Simulation summary

compound & symmetry & case & theory & result \\
\hline
VHfTaC$_{3}$(110) surface & I4mm & 4.4 Å film & PBEsol & work function φ 3.4 eV \\
NaCuCd$_{4}$In$_{2}$S$_{8}$ & Amm2 & - & r2SCAN & median energy of optical transitions 5.747 eV; mixing energy relative to NaCd$_{2}$InS$_{4}$ and CuCd$_{2}$InS$_{4}$ in the Fmm2 structure 13.28 meV atom⁻¹ \\